cristobalite-like GeSe$_{2}$ [I-42d, tetragonal], Sc$_{Ge}$
functional: r2SCAN+rVV10
nearest-neighbour distance d$_{NN}$ of Sc (neighbour: Se), charge +1: 2.57 Å
displacement of Sc from the lattice site in charge state +1: 1.83 Å
nearest-neighbour distance d$_{NN}$ of Sc (neighbour: Se), charge -1: 2.57 Å
displacement of Sc from the lattice site in charge state -1: 0.01 Å

the reaction SiH3CH3* → CH3* + SiH3* on Si-terminated TaSi2(10-12) precovered with 6.5 I per nm², 1.53 nm² cell
functional: RPBE//rev-vdW-DF2
remark: the barrier may be far too high, as the path may not begin at the reactant's lowest pose; the surface itself rearranges; the search may have missed a lower arrangement of the layer; only an estimate, as no saddle converged; the clean surface's value is doubtful
change in apparent activation energy relative to the clean surface, both measured from the gas phase: 1.96 eV

gas-phase formation of CoClI and SiH$_{2}$ClI from CoCl$_{2}$ and SiH$_{2}$I$_{2}$ via ligand exchange
functional: ωB97M-V//ωB97X-D3(BJ)
Eckart tunneling correction factor for the highest transition state at 100 °C: 1
Eckart tunneling correction factor for the highest transition state at 200 °C: 1
Eckart tunneling correction factor for the highest transition state at 300 °C: 1
Eckart tunneling correction factor for the highest transition state at 400 °C: 1

monoclinic ZrO2 [P21/c], Si on Zr's site next to Ti on Zr's site, charge -1, spin 1/2, about C1 symmetry, nucleus: Zr with 7 O at 2.06 to 2.29 Å, 3.34 Å from the atom with the most spin
functional: HSE06
spin density integrated over the atom's Voronoi cell: 0.003 electrons
PAW-sphere s spin population of the atom: 0.001 electrons
N$_{d}$↑ − N$_{d}$↓ in the atom's PAW sphere: 0.002 electrons

clean Ru(0001) surface, band of the C-O stretch of CO bonded to W (the higher in wavenumber of 2 such; one mode per cell) at the reacting site after the step W(CO)6 → W(CO)5* + CO*, cell area 1.0 nm²
functional: GGA-PBEsol
remark: not checked against measurements; the product may have lower forms
per-cell infrared absorption intensity for light polarized normal to the surface: 660 km/mol

wurtzite AlN with 8.33% Mg and 8.33% Zr on the cation sublattice, (0001) film biaxially strained by -2%, one Al$_{40}$Mg$_{4}$Zr$_{4}$N$_{48}$ SQS, P reversal in 48 f.u., lowest path found, path unconstrained
functional: GGA-PBEsol
remark: not checked against measurements
polarisation switching barrier: 88.5 meV per formula unit

shorted thin-film capacitor of wurtzite-structured Ga$_{0.67}$Sc$_{0.33}$N(0001) with Zr-terminated ZrN(111) as top and bottom electrodes, 8 cation planes across the film, ordered cation sublattice with zigzag chains of the minority species, film's in-plane lattice imposed on NaCl-type ZrN, no domain walls
functional: PBEsol on r2SCAN+rVV10 geometries
remark: not checked against measurements; an interface reacted; carriers spilled into the film in r2SCAN+rVV10, so barriers and fields reflect a pinned band edge, not the interface
normal component of the electric field within the film (negative if directed against the polarisation): 6.6 MV/cm

the aqueous cleavage of the Si-O bond of Si(OH)2-O in the ring Si(OH)2O(SiH2O) (a cluster model of strained SiO2) by HF with H3PO4, 3 further explicit waters, etchant at 1 mol/L, its parts already together, associative path
functional: r2SCAN-D4/SMD//B3LYP-D4
remark: this method missed its lab check
ΔG$_{RC}$ relative to isolated reactants (T = 25 °C): 7.8 kJ mol⁻¹
Gibbs free energy of the first transition state (Si-F bond formation and H transfer) relative to the separated reactants at 25 °C: 13.6 kJ mol⁻¹
free energy of the adduct intermediate relative to the isolated reactants at 25 °C: -29.2 kJ mol⁻¹
free energy of the product complex with respect to the isolated reactants at 25 °C: -104.3 kJ mol⁻¹